1. bare Co(0001), C atom (bonded to 3 H and C) of intact adsorbed BuOH, coverage 1.19 per nm²: r2SCAN ΔSCF on r2SCAN+rVV10 geometries (remark: not checked against measurements) initial-state part of the C 1s shift (relative to C bonded to 3 H and C in gaseous BuOH, after adding the adsorbate-free surface's work function) 1.19 eV